First-principles data

formula & case & functional & remark & passivation reaction energy (negative if exothermic) exchanging atoms with hcp Mg and α-Ga (Fermi level at mid-gap of GaN) [eV] \\
\hline
Ga dangling-bond site backed by three N and substituted with Mg, near the interface of Si3N4 on the polar orientations of GaN & Si3N4/GaN interface 1, gallium-polar (0001) orientation of the GaN, 0.6 Å into the GaN & HSE06 hybrid DFT & one site in one model; a hybrid's energy for a metal is a doubtful reference; not checked against measurements & -0.65 \\
Ga dangling-bond site backed by three N and substituted with Mg, near the interface of SiO2 on the polar orientations of GaN & SiO2/GaN interface 1, gallium-polar (0001) orientation of the GaN, 0.7 Å into the GaN & HISS & one site in one model; a hybrid's energy for a metal is a doubtful reference; not checked against measurements & -1.03 \\